Calculated properties

Formula & Case & Functional & Remark & Net Ni growth per cycle (100 °C) [atoms/nm²] & Net Si growth per cycle (100 °C) [atoms/nm²] & Net Ni growth per cycle (300 °C) [atoms/nm²] & Net Si growth per cycle (300 °C) [atoms/nm²] \\
\hline
thermal atomic layer deposition of NiSi on Ni/Si-terminated NiSi(111), first dose [Ni(iPr-amd)2], second dose SiH$_2$I$_2$ & doses: 10 Pa for 2 s then 100 Pa for 10 s, with 5 s purges, iPr-amd: N,N'-diisopropylacetamidinate & a mean-field microkinetic model on rev-vdW-DF2 (worse than guessing on published processes) & this model missed its lab check; growth from the precursor alone may be false; the precursor already loosens a ligand as it lands; the model has no sink for the precursor's carbon, so any that stays limits growth; some by-products' volatility is assumed; no growth of NiSi, with solid C favoured; that may be false, as this functional puts deposition too far uphill & 0.00 & 0.00 & 0.0075 & 0.054 \\